Calculated properties

B-substituted InGaZnO4 (R3m, 11.1% of the Zn sublattice, 1.4×10²¹ cm⁻³), crystal with Ga and Zn in separate layers, periodic array of neutral dopants, at the undoped r2SCAN lattice, site symmetry m, no spin-orbit coupling by LAK on r2SCAN geometries (remark: not checked against measurements; another form is close in energy, and other methods may prefer it) → cell volume times rms matrix element of the dopant potential between conduction states separated by 0.73 Å⁻¹ and lying 1.51 eV from the band edge 13 eV Å³
HfZrO4 in Pc, vacancy of O next to a vacancy of Zr, on the O site with 1 Hf + 2 Zr neighbours at a mean 2.11 Å, net spin 0 μB at charge 0 and 1 μB at charge -1 by DD-r2SCAN (remark: one charge is never the lowest (negative U)) → ε(0/-) − E_v 1.82 eV, E_c − ε(0/-) 4.51 eV
alpha-Al2O3 in R-3c, Si_Al-O_i associate, charge -3, atom: O with 4 Al at 1.77 to 2.02 Å and 3 O at 2.15 to 2.30 Å, part of the defect by DFT (r2SCAN) → ground-state partial charge on oxygen from Bader analysis -1.65 e, O Bader charge variation ΔQ with respect to the perfect lattice 0.02 e
W (100) surface, no adsorbates, removal of one surface atom as W(g), 0.80 nm² cell by RPBE//r2SCAN+rVV10 (remark: not checked against measurements; an upper bound; r2SCAN+rVV10's magnetism here may be an artefact) → minimum removal energy over the sites sampled, any ligands coming from the surface 7.91 eV
the reaction Ni(CH2CHCH2)(Cp)* → Ni(CH2CCH2)(Cp)* + H* on Si-terminated NiSi2(111) precovered with 15.6 Ni per nm², 1.15 nm² cell by harmonic transition-state theory on RPBE//rev-vdW-DF2 (remark: may be too fast, as any rise to the separated fragments isn't counted) → 200 °C forward rate constant, log10(k/s⁻¹) 1.9, 300 °C forward rate constant, log10(k/s⁻¹) 3.8, 400 °C forward rate constant, log10(k/s⁻¹) 5.2, log10 of the fraction of gas-phase collisions with the surface that lead to reaction at 300 °C -11.2
OH/4H-SiC(0001) (1 ML, Si on-top sites), gain peak (mostly the O-H stretch of hydrogen-bonded OH bonded to Si; the lower in wavenumber of 2 such) in the infrared difference spectrum (after less before, reacting groups only, field normal to the surface, 20 cm-1 line width) of the step O-H* + Hf(NMe2)4 → O-Hf(NMe2)3* + HNMe2, 1.0 nm² cell by r2SCAN+rVV10 (remark: not checked against measurements; an idealized termination; the product may have lower forms) → IR band strength gained per cell, quoted for a single line with the same peak height 640 km/mol
perovskite BaTiO3:La,Sc (4 La_Ba + 4 Sc_Ti per 8 f.u.), one quasi-random cell, stress-free, space group Cc, pseudocubic axes a ≤ b ≤ c by PBEsol on r2SCAN+rVV10 geometries (remark: not checked against measurements) → mean Ti Born charge Z* parallel to a 5.83 e, mean Ti BEC along b 5.83 e, average Born effective charge of Ti along the c axis 5.82 e, mean Sc Born charge Z* parallel to a 4.41 e, mean Sc BEC along b 4.41 e, average Born effective charge of Sc along the c axis 4.63 e
ferroelectric orthorhombic HfO2, Lu_Hf, charge +1, spin 1, about C1 symmetry, nucleus: O with 3 Hf at 2.07 to 2.17 Å, 2.73 Å from the atom with the most spin by r2SCAN on HSE06 geometries (remark: a lower, rearranged state exists; the electron may be partly the host's own; in a test radical the isotropic part was over 25% off the all-electron value) → ¹⁷O isotropic hyperfine coupling constant -5.04 MHz, anisotropic ¹⁷O hyperfine coupling constant b (A∥ = a + 2b) -5.31 MHz